Calculated properties

According to a mean-field microkinetic model on RPBE//rev-vdW-DF2 (worse than guessing on published processes), a thermal ALD recipe for Ru on Ru(0001) that doses (η4-buta-1,3-diene)(η6-ethylbenzene)ruthenium(0), O2 and CH3OH in that order (doses: 10 Pa for 2 s then 100 Pa for 10 s then 100 Pa for 10 s, with 5 s purges, PhEt: ethylbenzene) (remark: this model missed its lab check; the precursor already loosens a ligand as it lands; the model has no sink for the precursor's carbon, so any that stays limits growth; self-limited growth) has a net growth per cycle (GPC) of Ru at 300 °C of 1.1 atoms/nm² and a net growth per cycle (GPC) of Ru at 400 °C of 0.59 atoms/nm².